Simulation summary

crystal	space group	method	density of states within about 0.2 eV of the Fermi level [states/eV per atom]	shear modulus (Hill average) [GPa]	Young's modulus (Hill average) [GPa]	elastic constant C11 [GPa]	elastic constant C12 [GPa]	elastic constant C13 [GPa]
GeSi3C	R3m	GFN1-xTB (tight binding)	0.083	37.89	100.4	131.1	77.50	59.86